First-principles data

HSE06 on r2SCAN geometries gives the recoil ejection of SiCl3 from the surface of (100) face of silicon, 2×1 reconstructed and covered with one hydrogen per dimer atom, after gaining 5.1 HCl units per square nanometer (1.18 nm² cell, 0 K, initial velocity along the outward normal given to the whole SiCl3 unit, which is anchored by 1 Si-Si bond and whose Si sits 1.07 Å below the top atom) (remark: the same calculation in r2SCAN missed its lab check on differences between elements' cohesive energies) a frozen-atom removal energy (to take neutral SiCl3 far away with every atom frozen) of 2.85 eV.